{"formula": "Cu₈Mg₃Zr", "sg": "P3m1", "case": "Co_Cu defect (site 1 of 4), 1 out of 24", "xc": "LDA", "electronic DOS in a window of about ±0.4 eV centered on the Fermi energy [states/eV per atom]": 0.513, "spin polarization near the Fermi level [%]": -9.09, "net spin magnetic moment per cell [Bohr magnetons]": 1.084, "maximum local spin moment [Bohr magnetons]": 0.875}
{"formula": "ordered AlP₀.₅As₀.₅", "sg": "R3̄m", "case": "Sb_As defect, 25% Sb substitution", "xc": "r²SCAN", "electronic DOS in a window of about ±0.4 eV centered on the Fermi energy [states/eV per atom]": 0.247}
{"formula": "Fe₂Hf₃Ni", "sg": "P4/mmm", "case": "V_Ni⁰ defect, 24 atoms/cell", "xc": "r2SCAN-L", "electronic DOS in a window of about ±0.4 eV centered on the Fermi energy [states/eV per atom]": 0.704}
{"formula": "CaMgY2", "sg": "P4mm", "case": "Cd substituting for Ca, 1 in 8", "xc": "SG4", "electronic DOS in a window of about ±0.4 eV centered on the Fermi energy [states/eV per atom]": 1.231}